Relaxed structures from a DFT study of interstitial Li at the threading edge (a-type) dislocation in GaN (P63mc)

They can include metastable forms and reference structures, such as a clean host or a free molecule. Learned potentials proposed many of the starting structures, and made any amorphous part.

The defect in the dipole's cell (Ga340LiN340, charge -2, net moment 1 μB), relaxed in r2SCAN:
681
Lattice="27.1075 0 -0.0001 1.6682 27.6389 -0.0003 0 0 10.3674" pbc="T T T"
Ga 19.434 0.145 0.003
Ga 16.056 0.316 0.008
Ga 26.21 0.362 0
Ga 12.654 0.539 0.006
Ga 2.517 0.556 0.003
Ga 5.911 0.711 0.004
Ga 9.269 0.709 0.006
Ga 17.817 2.933 0.003
Ga 21.122 2.878 0.001
Ga 24.439 2.934 0
Ga 0.712 3.098 0.002
Ga 14.464 3.095 0.005
Ga 4.134 3.3 0.003
Ga 11.056 3.313 0.004
Ga 7.598 3.476 0.006
Ga 19.518 5.634 0.001
Ga 22.76 5.626 0.001
Ga 16.264 5.724 0
Ga 26.028 5.701 -0.001
Ga 18.038 8.445 0.003
Ga 21.156 8.388 0.002
Ga 24.285 8.413 0.002
Ga 27.394 8.525 0.003
Ga 14.955 8.578 0.004
Ga 3.325 8.73 0.003
Ga 11.944 8.784 0.003
Ga 19.641 11.205 0.001
Ga 22.702 11.177 0
Ga 16.61 11.335 0.002
Ga 25.756 11.26 0.001
Ga 1.661 11.45 0.001
Ga 13.618 11.529 0.001
Ga 15.192 14.289 -0.001
Ga 3.075 14.444 -0.001
Ga 12.214 14.507 0.002
Ga 6.107 14.612 0.001
Ga 9.176 14.631 0.002
Ga 13.766 17.242 0.001
Ga 4.566 17.334 0.001
Ga 7.643 17.405 0.004
Ga 10.722 17.371 0.004
Ga 12.313 20.109 0.004
Ga 6.073 20.152 0.002
Ga 9.199 20.171 0.005
Ga 20.611 22.134 0.024
Ga 14.041 22.805 0.001
Ga 7.617 22.917 0.002
Ga 10.83 22.901 0.003
Ga 22.75 24.963 0.003
Ga 19.317 25.132 0.01
Ga 15.896 25.414 0.003
Ga 5.939 25.603 0.001
Ga 9.246 25.647 0.004
Ga 12.55 25.581 0.003
N 3.332 8.747 1.943
N 11.93 8.805 1.942
N 6.158 9.155 1.897
N 9.114 9.193 1.892
N 19.644 11.209 1.943
N 22.703 11.178 1.941
N 16.613 11.346 1.945
N 25.755 11.263 1.942
N 1.654 11.465 1.941
N 13.621 11.548 1.944
N 4.585 11.779 1.929
N 10.689 11.826 1.928
N 7.633 11.924 1.924
N 21.184 13.96 1.928
N 24.213 13.988 1.928
N 18.178 14.097 1.935
N 27.205 14.185 1.934
N 15.197 14.307 1.941
N 3.06 14.463 1.937
N 12.223 14.526 1.939
N 6.098 14.627 1.937
N 9.178 14.645 1.938
N 22.706 16.686 1.901
N 19.719 16.818 1.915
N 25.678 16.877 1.916
N 16.758 17.064 1.935
N 1.527 17.175 1.934
N 4.562 17.347 1.941
N 13.765 17.259 1.942
N 7.64 17.414 1.944
N 10.721 17.383 1.945
N 21.297 19.534 1.917
N 24.138 19.51 1.862
N 18.377 19.81 1.915
N 27.037 19.885 1.923
N 15.371 19.991 1.939
N 2.977 20.061 1.939
N 12.304 20.117 1.948
N 6.076 20.156 1.947
N 9.196 20.175 1.949
N 20.416 22.447 1.946
N 25.114 22.521 1.9
N 17.216 22.65 1.943
N 28.311 22.714 1.935
N 4.405 22.845 1.949
N 19.441 0.137 1.974
N 22.793 0.143 1.97
N 16.037 0.317 1.973
N 26.217 0.331 1.964
N 2.519 0.525 1.965
N 12.643 0.52 1.971
N 5.909 0.693 1.972
N 9.262 0.694 1.974
N 17.817 2.92 1.97
N 21.124 2.868 1.966
N 24.441 2.914 1.966
N 0.716 3.069 1.966
N 14.455 3.08 1.97
N 4.135 3.268 1.971
N 11.049 3.286 1.974
N 7.595 3.469 1.987
N 19.516 5.629 1.963
N 22.762 5.618 1.961
N 16.257 5.718 1.965
N 26.034 5.689 1.963
N 2.257 5.848 1.967
N 12.943 5.887 1.969
N 5.678 6.12 1.979
N 9.528 6.163 1.98
N 21.157 8.389 1.952
N 24.288 8.414 1.951
N 18.035 8.451 1.953
N 27.4 8.531 1.95
N 14.946 8.592 1.952
N 14.023 22.805 1.955
N 7.616 22.911 1.955
N 10.822 22.898 1.957
N 22.794 24.956 1.98
N 19.256 25.201 1.973
N 26.308 25.235 1.959
N 2.6 25.438 1.957
N 15.869 25.405 1.965
N 5.939 25.585 1.962
N 9.24 25.634 1.965
N 12.537 25.569 1.965
Ga 22.658 18.487 2.549
Ga 19.789 18.667 2.543
Ga 18.777 21.633 2.54
Ga 19.462 1.987 2.596
Ga 22.782 1.995 2.593
Ga 16.102 2.145 2.599
Ga 26.162 2.162 2.595
Ga 2.463 2.356 2.599
Ga 12.714 2.352 2.602
Ga 5.895 2.545 2.603
Ga 9.296 2.547 2.604
Ga 21.134 4.71 2.596
Ga 17.867 4.762 2.597
Ga 24.409 4.756 2.595
Ga 0.626 4.899 2.596
Ga 14.56 4.912 2.598
Ga 4.021 5.096 2.603
Ga 11.177 5.118 2.603
Ga 7.591 5.327 2.641
Ga 19.577 7.471 2.597
Ga 22.729 7.46 2.596
Ga 25.882 7.527 2.597
Ga 16.442 7.558 2.598
Ga 1.897 7.668 2.599
Ga 13.347 7.708 2.6
Ga 4.929 7.878 2.601
Ga 10.342 7.917 2.599
Ga 21.164 10.229 2.594
Ga 18.09 10.293 2.596
Ga 24.251 10.253 2.595
Ga 15.054 10.437 2.597
Ga 27.317 10.37 2.596
Ga 3.223 10.584 2.595
Ga 12.06 10.645 2.594
Ga 6.143 10.947 2.595
Ga 9.141 10.977 2.594
Ga 19.647 13.046 2.589
Ga 22.701 13.011 2.588
Ga 25.754 13.095 2.59
Ga 16.634 13.192 2.592
Ga 1.654 13.303 2.591
Ga 13.648 13.395 2.593
Ga 4.618 13.591 2.595
Ga 10.675 13.636 2.596
Ga 7.644 13.721 2.596
Ga 21.176 15.786 2.575
Ga 24.222 15.807 2.579
Ga 18.185 15.94 2.582
Ga 27.227 16.014 2.585
Ga 15.214 16.156 2.589
Ga 3.086 16.291 2.591
Ga 6.116 16.444 2.596
Ga 12.218 16.354 2.595
Ga 9.177 16.463 2.597
Ga 25.676 18.68 2.574
Ga 16.839 18.916 2.58
Ga 1.5 19.01 2.584
Ga 13.815 19.096 2.592
Ga 4.548 19.175 2.592
Ga 7.642 19.241 2.595
Ga 10.742 19.213 2.596
Ga 24.034 21.188 2.635
Ga 26.811 21.707 2.577
Ga 15.592 21.816 2.585
Ga 2.839 21.886 2.585
Ga 12.407 21.948 2.592
Ga 6.027 21.986 2.59
Ga 9.219 22.007 2.593
Ga 20.885 24.14 2.592
Ga 24.626 24.293 2.583
Ga 17.511 24.448 2.587
Ga 28.061 24.525 2.582
Ga 14.171 24.63 2.591
Ga 4.303 24.672 2.588
Ga 7.602 24.745 2.592
Ga 10.878 24.731 2.593
Ga 22.772 26.838 2.59
Ga 19.362 27.009 2.597
Ga 26.212 27.06 2.589
Ga 15.967 27.226 2.598
Ga 2.523 27.263 2.592
Ga 5.913 27.422 2.594
Ga 12.591 27.406 2.597
Ga 9.255 27.476 2.596
Ga 7.648 8.44 2.722
Li 21.391 21.145 2.914
N 23.661 21.31 4.426
N 19.58 7.469 4.545
N 22.73 7.46 4.544
N 25.878 7.527 4.542
N 16.45 7.551 4.544
N 1.882 7.662 4.538
N 13.368 7.694 4.539
N 4.899 7.856 4.529
N 10.38 7.889 4.527
N 7.652 8.152 4.516
N 21.165 10.214 4.537
N 24.257 10.24 4.537
N 18.085 10.274 4.538
N 15.046 10.414 4.538
N 27.326 10.354 4.536
N 3.235 10.565 4.533
N 12.051 10.622 4.534
N 6.16 10.903 4.512
N 9.129 10.936 4.51
N 19.638 13.018 4.528
N 22.708 12.989 4.526
N 25.769 13.078 4.528
N 16.616 13.162 4.533
N 1.674 13.282 4.531
N 13.628 13.366 4.535
N 4.637 13.566 4.527
N 10.659 13.61 4.527
N 7.645 13.698 4.523
N 21.173 15.751 4.509
N 24.234 15.792 4.512
N 18.163 15.902 4.52
N 27.24 16.001 4.523
N 15.191 16.122 4.532
N 3.102 16.27 4.53
N 12.2 16.33 4.535
N 6.123 16.427 4.532
N 9.17 16.446 4.534
N 22.673 18.471 4.473
N 19.733 18.607 4.482
N 25.648 18.696 4.501
N 16.808 18.877 4.522
N 1.497 18.994 4.526
N 13.798 19.075 4.537
N 4.548 19.163 4.536
N 7.639 19.232 4.54
N 10.733 19.2 4.541
N 18.751 21.589 4.513
N 26.734 21.704 4.531
N 15.587 21.811 4.544
N 2.821 21.887 4.541
N 12.402 21.947 4.548
N 6.021 21.989 4.546
N 9.215 22.008 4.548
N 24.628 24.323 4.549
N 28.057 24.542 4.547
N 19.46 2.018 4.562
N 22.789 2.025 4.56
N 16.103 2.173 4.563
N 26.166 2.196 4.556
N 2.465 2.39 4.561
N 12.711 2.384 4.566
N 5.896 2.569 4.572
N 9.293 2.571 4.574
N 21.137 4.726 4.555
N 17.869 4.779 4.556
N 24.411 4.775 4.554
N 0.623 4.923 4.555
N 14.566 4.931 4.558
N 4.018 5.125 4.564
N 11.18 5.144 4.567
N 7.592 5.337 4.599
N 20.967 24.187 4.569
N 17.516 24.476 4.558
N 14.167 24.65 4.556
N 4.301 24.69 4.551
N 10.875 24.745 4.555
N 7.6 24.759 4.554
N 22.778 26.883 4.567
N 19.371 27.036 4.567
N 26.217 27.098 4.555
N 2.525 27.296 4.555
N 15.964 27.26 4.563
N 5.914 27.448 4.56
N 12.586 27.432 4.563
N 9.253 27.497 4.562
Ga 24.048 19.574 5.136
Ga 24.964 22.488 5.141
Ga 19.433 0.153 5.188
Ga 22.784 0.163 5.183
Ga 16.051 0.324 5.193
Ga 26.209 0.36 5.185
Ga 12.653 0.539 5.191
Ga 2.516 0.554 5.187
Ga 5.911 0.711 5.188
Ga 9.269 0.708 5.19
Ga 17.816 2.935 5.188
Ga 21.122 2.88 5.186
Ga 24.439 2.935 5.184
Ga 0.711 3.097 5.186
Ga 14.463 3.097 5.189
Ga 4.134 3.299 5.187
Ga 11.055 3.312 5.188
Ga 7.598 3.475 5.19
Ga 19.518 5.635 5.185
Ga 22.76 5.627 5.184
Ga 16.264 5.724 5.184
Ga 26.028 5.701 5.183
Ga 2.249 5.862 5.18
Ga 12.955 5.894 5.18
Ga 5.681 6.144 5.177
Ga 9.53 6.191 5.176
Ga 18.038 8.445 5.187
Ga 21.156 8.387 5.186
Ga 24.285 8.413 5.186
Ga 27.394 8.524 5.187
Ga 14.955 8.578 5.188
Ga 3.325 8.73 5.187
Ga 11.944 8.784 5.186
Ga 6.193 9.101 5.168
Ga 9.09 9.139 5.165
Ga 19.64 11.203 5.185
Ga 22.702 11.175 5.185
Ga 16.609 11.334 5.186
Ga 25.758 11.257 5.185
Ga 1.661 11.451 5.185
Ga 13.618 11.529 5.185
Ga 4.606 11.754 5.182
Ga 10.675 11.8 5.182
Ga 7.637 11.901 5.181
Ga 21.178 13.959 5.179
Ga 24.211 13.991 5.181
Ga 18.172 14.089 5.182
Ga 27.212 14.177 5.181
Ga 15.19 14.289 5.183
Ga 3.075 14.445 5.183
Ga 12.213 14.507 5.186
Ga 6.107 14.612 5.185
Ga 9.176 14.631 5.186
Ga 22.683 16.711 5.177
Ga 19.718 16.822 5.178
Ga 25.663 16.887 5.171
Ga 16.76 17.048 5.178
Ga 1.529 17.159 5.179
Ga 13.765 17.242 5.186
Ga 4.566 17.334 5.185
Ga 7.642 17.405 5.188
Ga 10.721 17.372 5.188
Ga 21.245 19.507 5.243
Ga 18.399 19.779 5.172
Ga 27.001 19.869 5.169
Ga 15.39 19.975 5.185
Ga 2.96 20.051 5.182
Ga 12.314 20.109 5.189
Ga 6.072 20.152 5.187
Ga 9.199 20.171 5.189
Ga 17.272 22.634 5.192
Ga 28.258 22.709 5.173
Ga 14.05 22.804 5.187
Ga 4.389 22.85 5.182
Ga 7.615 22.916 5.186
Ga 10.833 22.901 5.188
Ga 22.752 24.982 5.19
Ga 19.297 25.171 5.21
Ga 26.283 25.256 5.179
Ga 15.895 25.412 5.19
Ga 2.587 25.459 5.182
Ga 5.937 25.601 5.185
Ga 9.246 25.646 5.187
Ga 12.551 25.58 5.188
Ga 20.472 22.333 5.267
N 24.105 19.554 7.047
N 26.215 0.328 7.147
N 2.517 0.523 7.149
N 24.441 2.914 7.15
N 0.715 3.068 7.149
N 19.516 5.629 7.146
N 22.762 5.619 7.145
N 16.257 5.718 7.149
N 26.034 5.689 7.147
N 21.157 8.39 7.136
N 24.288 8.415 7.135
N 18.035 8.451 7.137
N 27.4 8.533 7.134
N 14.946 8.592 7.136
N 3.332 8.748 7.127
N 11.93 8.805 7.126
N 6.158 9.155 7.081
N 9.114 9.193 7.076
N 19.644 11.21 7.127
N 22.703 11.18 7.125
N 16.613 11.347 7.129
N 25.754 11.266 7.126
N 1.653 11.467 7.125
N 13.621 11.548 7.127
N 4.585 11.78 7.113
N 10.688 11.826 7.112
N 7.632 11.924 7.108
N 21.183 13.963 7.112
N 24.211 13.994 7.113
N 18.178 14.098 7.119
N 27.202 14.191 7.118
N 15.197 14.306 7.125
N 3.058 14.465 7.12
N 12.222 14.526 7.123
N 6.097 14.627 7.121
N 9.178 14.645 7.122
N 22.702 16.699 7.094
N 19.717 16.827 7.105
N 25.668 16.894 7.101
N 16.757 17.064 7.117
N 1.524 17.178 7.118
N 4.56 17.347 7.125
N 13.765 17.259 7.126
N 7.639 17.414 7.128
N 10.721 17.383 7.128
N 21.283 19.542 7.081
N 18.379 19.807 7.1
N 27.024 19.885 7.106
N 15.372 19.989 7.123
N 2.968 20.06 7.123
N 12.304 20.117 7.132
N 6.072 20.156 7.13
N 9.195 20.175 7.133
N 20.406 22.467 7.109
N 25.014 22.491 7.09
N 17.242 22.633 7.133
N 28.274 22.703 7.122
N 4.393 22.842 7.133
N 14.03 22.802 7.138
N 7.613 22.91 7.139
N 10.823 22.897 7.14
N 26.301 25.225 7.142
N 2.595 25.433 7.141
N 15.873 25.399 7.149
N 5.937 25.583 7.145
N 9.24 25.633 7.149
N 12.539 25.568 7.149
N 19.441 0.139 7.158
N 22.792 0.143 7.154
N 16.038 0.317 7.157
N 12.644 0.518 7.155
N 5.909 0.692 7.156
N 9.262 0.694 7.158
N 17.817 2.921 7.153
N 21.125 2.868 7.15
N 14.455 3.08 7.154
N 4.134 3.267 7.155
N 11.049 3.285 7.158
N 7.595 3.469 7.17
N 2.257 5.848 7.151
N 12.943 5.887 7.153
N 5.677 6.12 7.162
N 9.528 6.163 7.163
N 22.793 24.96 7.164
N 19.262 25.201 7.168
Ga 19.462 1.988 7.781
Ga 22.782 1.995 7.778
Ga 16.103 2.145 7.784
Ga 26.161 2.16 7.779
Ga 2.462 2.355 7.782
Ga 12.714 2.35 7.785
Ga 5.894 2.544 7.787
Ga 9.296 2.547 7.788
Ga 21.135 4.71 7.78
Ga 17.867 4.763 7.781
Ga 24.409 4.756 7.779
Ga 0.626 4.898 7.78
Ga 14.56 4.912 7.782
Ga 4.021 5.096 7.787
Ga 11.177 5.118 7.787
Ga 7.591 5.326 7.824
Ga 19.577 7.472 7.781
Ga 22.729 7.461 7.78
Ga 25.882 7.528 7.781
Ga 16.442 7.558 7.782
Ga 1.897 7.669 7.783
Ga 13.347 7.708 7.784
Ga 4.928 7.878 7.784
Ga 10.342 7.917 7.783
Ga 21.165 10.23 7.778
Ga 18.09 10.294 7.78
Ga 24.25 10.255 7.779
Ga 15.054 10.437 7.781
Ga 27.316 10.372 7.78
Ga 3.222 10.585 7.778
Ga 12.06 10.645 7.778
Ga 6.142 10.947 7.778
Ga 9.141 10.977 7.777
Ga 19.648 13.048 7.774
Ga 22.701 13.013 7.772
Ga 25.752 13.099 7.774
Ga 16.634 13.193 7.776
Ga 1.651 13.307 7.774
Ga 13.648 13.395 7.777
Ga 4.617 13.592 7.779
Ga 10.675 13.636 7.78
Ga 7.643 13.721 7.78
Ga 21.174 15.791 7.763
Ga 24.218 15.816 7.768
Ga 18.186 15.944 7.771
Ga 27.218 16.025 7.768
Ga 15.214 16.156 7.774
Ga 3.083 16.293 7.775
Ga 6.115 16.445 7.779
Ga 12.218 16.354 7.779
Ga 9.177 16.463 7.781
Ga 22.645 18.514 7.755
Ga 19.791 18.689 7.77
Ga 25.642 18.709 7.754
Ga 16.841 18.915 7.768
Ga 1.487 19.013 7.769
Ga 13.816 19.096 7.777
Ga 4.542 19.176 7.775
Ga 7.64 19.242 7.779
Ga 10.742 19.213 7.779
Ga 18.838 21.604 7.773
Ga 26.741 21.699 7.753
Ga 15.607 21.815 7.77
Ga 2.818 21.885 7.765
Ga 12.411 21.948 7.775
Ga 6.021 21.986 7.773
Ga 9.218 22.007 7.776
Ga 20.919 24.119 7.809
Ga 24.616 24.284 7.767
Ga 17.521 24.436 7.772
Ga 28.054 24.518 7.766
Ga 14.174 24.627 7.775
Ga 4.3 24.67 7.771
Ga 7.601 24.744 7.776
Ga 10.879 24.73 7.777
Ga 22.77 26.84 7.778
Ga 19.364 27.007 7.789
Ga 26.209 27.054 7.772
Ga 15.97 27.222 7.782
Ga 2.521 27.259 7.775
Ga 5.912 27.421 7.778
Ga 12.592 27.405 7.78
Ga 9.255 27.475 7.78
Ga 7.648 8.441 7.906
Ga 23.81 21.22 7.858
N 19.46 2.015 9.747
N 22.789 2.024 9.744
N 16.104 2.169 9.747
N 26.167 2.198 9.739
N 2.465 2.392 9.744
N 12.711 2.384 9.749
N 21.136 4.725 9.739
N 17.869 4.778 9.74
N 24.411 4.775 9.737
N 0.623 4.924 9.738
N 14.566 4.929 9.742
N 4.019 5.125 9.748
N 19.58 7.468 9.729
N 22.73 7.46 9.728
N 25.877 7.527 9.726
N 16.45 7.551 9.728
N 1.882 7.662 9.721
N 13.368 7.694 9.723
N 4.899 7.856 9.713
N 10.38 7.889 9.711
N 7.653 8.152 9.7
N 21.165 10.215 9.721
N 24.256 10.241 9.72
N 18.085 10.275 9.722
N 15.047 10.414 9.722
N 27.324 10.356 9.72
N 3.235 10.565 9.717
N 12.051 10.622 9.717
N 6.16 10.903 9.696
N 9.129 10.936 9.693
N 19.64 13.02 9.712
N 22.707 12.991 9.71
N 25.766 13.082 9.712
N 16.619 13.163 9.717
N 1.674 13.281 9.715
N 13.629 13.366 9.719
N 4.637 13.566 9.71
N 10.659 13.61 9.711
N 7.645 13.698 9.707
N 21.174 15.756 9.692
N 24.225 15.804 9.698
N 18.17 15.907 9.707
N 27.242 15.997 9.705
N 15.192 16.121 9.716
N 3.103 16.269 9.713
N 12.201 16.33 9.718
N 6.123 16.427 9.716
N 9.171 16.445 9.717
N 22.646 18.516 9.671
N 19.762 18.631 9.69
N 25.662 18.687 9.68
N 16.805 18.873 9.707
N 1.502 18.992 9.711
N 13.796 19.075 9.721
N 4.551 19.163 9.719
N 7.64 19.231 9.723
N 10.732 19.2 9.724
N 23.759 21.311 9.679
N 18.705 21.598 9.71
N 26.777 21.706 9.706
N 15.566 21.813 9.727
N 2.836 21.887 9.72
N 12.395 21.948 9.731
N 6.025 21.988 9.728
N 9.214 22.008 9.731
N 24.643 24.328 9.734
N 17.512 24.48 9.741
N 28.064 24.547 9.731
N 4.304 24.692 9.734
N 10.874 24.746 9.739
N 14.165 24.652 9.74
N 7.6 24.76 9.737
N 26.22 27.103 9.737
N 2.527 27.298 9.738
N 15.964 27.262 9.746
N 5.915 27.449 9.743
N 12.586 27.433 9.747
N 9.254 27.498 9.746
N 5.896 2.569 9.755
N 9.293 2.571 9.757
N 11.18 5.144 9.75
N 7.592 5.337 9.782
N 20.982 24.147 9.77
N 22.78 26.877 9.753
N 19.375 27.022 9.755
Ga 9.09 9.139 10.348
Ga 22.67 16.75 10.347
Ga 24.065 19.567 10.314
Ga 18.404 19.788 10.342
Ga 27.006 19.871 10.346
Ga 25.035 22.498 10.314
Ga 28.282 22.712 10.348
Ga 22.784 0.16 10.366
Ga 2.249 5.862 10.363
Ga 12.956 5.893 10.363
Ga 5.681 6.144 10.36
Ga 9.53 6.191 10.36
Ga 6.193 9.101 10.352
Ga 4.606 11.753 10.365
Ga 10.675 11.8 10.366
Ga 7.637 11.901 10.364
Ga 21.179 13.967 10.362
Ga 24.207 14 10.362
Ga 18.175 14.095 10.364
Ga 27.212 14.175 10.363
Ga 19.73 16.852 10.35
Ga 25.665 16.884 10.35
Ga 16.763 17.048 10.36
Ga 1.529 17.158 10.361
Ga 21.261 19.762 10.356
Ga 15.39 19.978 10.365
Ga 2.964 20.051 10.364
Ga 17.26 22.636 10.355
Ga 4.397 22.851 10.364
Ga 26.289 25.263 10.362
Ga 2.591 25.463 10.365
